clean C54 TiSi2(001) versus amorphous SiO2 with 4.1 OH groups per nm², initial uptake of tricarbonyl(trimethylenemethane)ruthenium after the inhibitor butylphosphonic acid (100 Pa; a full layer wherever it stays), precursor gas at 10 Pa; transition-state theory on rev-vdW-DF2//r2SCAN+rVV10 (no better than guessing on published processes) (remark: this method missed its lab check on sticking probabilities; first steps on ideal surfaces, not a film's selectivity; one patch of a glass that a learned potential made; the reference surface relaxed to a lower form; the slab has a lower form; this approach missed its lab check on selectivity; uptake on SiO2 may be too high; uptake on TiSi2(001) may be too low); log10(rate on TiSi2(001) / rate on SiO2) at 150 °C -3.7; log10(rate on TiSi2(001) / rate on SiO2) at 250 °C -3.1